Crystal; Symmetry; System; Theory; Remark; Result
MoReS3Te; P3m1; Cl_S (site 3 of 3), 8.33% Cl; PBE+D3(BJ); -; density of states N(E) averaged over approximately EF ± 0.4 eV 0.447 states/eV per atom
GaInSe2; P3m1; freestanding sheet, 1 layer; PET-MAD-S 1.6+D3(BJ) (machine-learned potential); -; energy of cleavage 0.30 J/m^2
Au2O3 (010) surface; Fdd2; 9.7 Å film; PW91; -; theoretical direct gap Eg,dir 0.201 eV
HfSi4Ti (001) surface; C2/m; 6.4 Å film; DFT (r2SCAN); -; work function φ 4.83 eV
SSeW; R3m; -; PBE+rVV10L; -; orientationally averaged effective hole mass (harmonic average) 0.704 m_0
Al4Co2IrNi; Pmm2; neutral v_Al (next to 2 Co, 4 Ir and 2 Ni), 32-atom cell, from the pure elements; DFT (r2SCAN); doubtful: it includes the strain energy of another functional's geometry; defect formation enthalpy ΔHf 2.91 eV
Co2Ge4PdPt; Pm; -; DFT (PBE); -; atomic volume 14.9 Å³/atom
NbSi6Ta2; C222; -; optB88-vdW; -; density of states N(E) averaged over approximately EF ± 0.4 eV 0.301 states/eV per atom